DFT results

[rev-vdW-DF2//r²SCAN+rVV10] SiF3 on the (101) face of low-cristobalite SiO2 bearing 4.9 single silanol groups per nm², coverage 0.61 per nm², reacted: its Si on 1 O, H came loose from the slab, and in the surface 2 O-H bonds opened and 1 O-H bond formed (remark: the same calculation in r2SCAN+rVV10 missed its lab check; other products may be lower): reactive adsorption energy from the gas (negative if exothermic) = -0.73 eV
[r²SCAN+rVV10] acetone adsorbed on Si(100)-(2×1), with one H on each dimer atom, coverage 0.85 per nm², reacted: C3H7O (with H from the surface, on Si) (remark: not checked against measurements; other products may be lower): reactive adsorption energy from the gas (negative if exothermic) = -1.71 eV
[r²SCAN+rVV10] acetylacetone (enol) adsorbed on aminated monoclinic HfO2(001), with 3.8 bridging NH2 and 3.8 bridging OH per nm², coverage 0.95 per nm², reacted: split into C5H7O2 (on Hf) and H (on N), 1 O-H bond opened (remark: not checked against measurements; the surface is metastable, as it has a lower form; other products may be lower): reactive adsorption energy from the gas (negative if exothermic) = -1.90 eV
[RPBE] B2H6 adsorbate on the clean (0001) surface of ruthenium, coverage 0.99 per nm², reacted: split into B2H5 (on Ru) and H (on Ru), 2 B-H bonds opened (remark: the same calculation in r2SCAN+rVV10 missed its lab check): reactive adsorption energy from the gas (negative if exothermic) = -2.29 eV
[r²SCAN+rVV10] AlCl3 adsorbed at the fluorinated (10-10) face of wurtzite ZnO, 11.9 F per square nanometre, coverage 0.75 per nm², reacted: split into AlCl2 (on F and O) and Cl (on Zn), 1 Al-Cl bond opened (remark: not checked against measurements; counts from the monomer, though the vapour can be largely dimers; the surface is metastable, as it has a lower form; other products may be lower): reactive adsorption energy from the gas (negative if exothermic) = -3.04 eV